Simulation summary

zinc blende GaN with Gd on 25% of the cation sites, stress-free, one quasi-random Ga36Gd12N48 cell; r2SCAN+rVV10; effective coordination number of Ga: 4.0; mean bond length of Ga: 1.969 Å; effective coordination number of Gd: 4.0; mean bond length of Gd: 2.246 Å; effective coordination number of N: 3.6; mean bond length of N: 2.000 Å
Zn-Zr co-doped wurtzite GaN with 12.5% Zn and 12.5% Zr on the cation sites, stress-free, one quasi-random Ga36Zn6Zr6N48 cell; r2SCAN+rVV10; effective coordination number of Ga: 3.9; mean bond length of Ga: 1.951 Å; effective coordination number of Zr: 3.9; mean bond length of Zr: 2.061 Å; effective coordination number of Zn: 3.9; mean bond length of Zn: 2.031 Å
layered hexagonal GaN doped with 41.7 cat% Lu, held flat, stress-free, one quasi-random Ga28Lu20N48 cell; r2SCAN+rVV10; effective coordination number of Ga: 3.9; mean bond length of Ga: 2.006 Å; effective coordination number of Lu: 4.7; mean bond length of Lu: 2.218 Å; effective coordination number of N: 3.9; mean bond length of N: 2.078 Å
P21/c ZrO$_{2}$ with 6.25% of the cations replaced by Ga, charge-balanced by O vacancies at 1.56% site concentration, clamped to the polar phase's (001) plane at +3% biaxial strain, in its own lowest orientation, one quasi-random Zr30Ga2O63 cell; r2SCAN+rVV10; effective coordination number of Ga: 4.8; mean bond length of Ga: 1.972 Å; effective coordination number of Zr: 6.5; mean bond length of Zr: 2.138 Å; effective coordination number of O: 3.3; mean bond length of O: 2.131 Å
layered hexagonal GaN doped with 4.17 cat% Er, held flat, stress-free, one quasi-random Ga46Er2N48 cell; r2SCAN+rVV10; effective coordination number of Ga: 3.5; mean bond length of Ga: 1.944 Å; effective coordination number of Er: 4.5; mean bond length of Er: 2.198 Å; effective coordination number of N: 3.5; mean bond length of N: 1.949 Å
wz-GaN with a cation-site In concentration of 16.7%, (0001) film at +1% biaxial strain, one quasi-random Ga40In8N48 cell; r2SCAN+rVV10; effective coordination number of Ga: 4.0; mean bond length of Ga: 1.962 Å; effective coordination number of In: 4.0; mean bond length of In: 2.130 Å; effective coordination number of N: 3.9; mean bond length of N: 1.980 Å
anatase TiO$_{2}$ supercell of 16 formula units with 1 Ti replaced by Ga and 1 H added interstitially, lowest arrangement found, stress-free, space group P1; r2SCAN+rVV10 (remark: not checked against measurements); effective coordination number of Ga: 5.9; largest displacement of Ga from its ideal site: 0.04 Å; largest displacement of O from its ideal site: 0.35 Å; mean bond length of H: 0.977 Å; shortest bond of H: 0.977 Å; effective coordination number of H: 1
Be-Ti co-doped wurtzite GaN with 8.33% Be and 8.33% Ti on the cation sites, stress-free, one quasi-random Ga40Be4Ti4N48 cell; r2SCAN+rVV10; effective coordination number of Ga: 4.0; mean bond length of Ga: 1.942 Å; effective coordination number of Be: 3.9; mean bond length of Be: 1.814 Å; effective coordination number of Ti: 4.0; mean bond length of Ti: 1.920 Å